{"compound": "cadmium zinc tin arsenide CdZnSn2As4", "space_group": "I-4", "system": "(101) surface plane", "method": "r²SCAN+rVV10", "surface energy per unit area [J/m²]": 0.78}
{"compound": "Ca2SnO4", "space_group": "Pbam", "system": "(011) surface", "method": "r²SCAN+rVV10", "surface energy per unit area [J/m²]": 1.58}
{"compound": "Ag2HgSnTe2Se2", "space_group": "C2", "system": "(100) surface plane", "method": "r²SCAN+rVV10", "surface energy per unit area [J/m²]": 0.38}
{"compound": "Nb2Cr2C3", "space_group": "Cmcm", "system": "(131) surface", "method": "r2SCAN", "surface energy per unit area [J/m²]": 2.18}
{"compound": "scandium indium telluride ScInTe3", "space_group": "R3c", "system": "(11-20) surface plane", "method": "r²SCAN+rVV10", "surface energy per unit area [J/m²]": 0.56}
{"compound": "Cd2SiS4", "space_group": "I-4", "system": "(100) surface plane", "method": "r2SCAN", "surface energy per unit area [J/m²]": 0.75}
{"compound": "Ba-Ir-In compound BaIrIn6", "space_group": "P4/mmm", "system": "(001) surface plane", "method": "r2SCAN", "surface energy per unit area [J/m²]": 0.72}
{"compound": "samarium zinc antimonide SmZnSb2", "space_group": "C222_1", "system": "(151) surface plane", "method": "r2SCAN", "remark": "perhaps lowered by a distortion", "surface energy per unit area [J/m²]": 0.50}
{"compound": "yttrium molybdenum oxide Y3MoO6", "space_group": "R-3", "system": "(11-23) surface plane", "method": "r²SCAN+U", "remark": "may be polar", "surface energy per unit area [J/m²]": 1.45}
{"compound": "rubidium chromium oxide Rb2CrO4", "space_group": "Pnma", "system": "(210) surface plane, non-spin-polarized", "method": "r2SCAN", "surface energy per unit area [J/m²]": 0.30}
{"compound": "Ti-Nb-Bi compound Ti2NbBi", "space_group": "P4_2/mmc", "system": "(111) surface plane", "method": "r2SCAN", "surface energy per unit area [J/m²]": 1.48}
{"compound": "Li2Sm2Si3", "space_group": "Cmcm", "system": "(111) surface", "method": "r2SCAN", "surface energy per unit area [J/m²]": 1.16}